Calculated properties

When a substitutional Sc impurity at the Ta site in ferroelectric lithium tantalate is calculated with HSE06 (remark: this charge state isn't settled), the r_min(Sc–O), charge state q = -2 is 2.03 Å and the off-center displacement of Sc (charge state -2) is 0.02 Å.